DFT results

Calculations on Pb₅SSe₄ (Immm) (+3.6% uniaxial strain along [001]) with DFT (r2SCAN) yield a lattice constant a of 4.252 Å, a lattice constant b of 6.130 Å, a lattice constant c of 22.48 Å, a density of 7.843 g/cm³, a mean distance to the nearest neighbour of 3.054 Å and a shortest distance from S to its first shell of neighbours of 3.026 Å.
Calculations on As₄S₄SeTe (Imm2) (-1.5% uniaxial strain along [100]) with r2SCAN+D3(BJ) yield a lattice constant a of 6.201 Å, a lattice constant b of 6.380 Å, a lattice constant c of 14.07 Å, a density of 3.785 g/cm³, a mean distance to the nearest neighbour of 2.327 Å and a shortest distance from As to its first shell of neighbours of 2.258 Å.
Calculations on Hf3Mo3C2N4 (P-3m1) (at 5 GPa) with DFT (r2SCAN) yield a lattice constant a of 3.052 Å, a lattice constant c of 16.67 Å, a density of 11.16 g/cm³, a mean distance to the nearest neighbour of 2.229 Å, a shortest distance from N to its first shell of neighbours of 2.215 Å and a longest distance from N to its first shell of neighbours of 2.277 Å.
With DFT-PBE, we obtain for C₂GaV (R3m) a lattice constant a of 3.315 Å, a lattice constant c of 15.68 Å, a density of 4.830 g/cm³ and a mean distance to the nearest neighbour of 1.922 Å.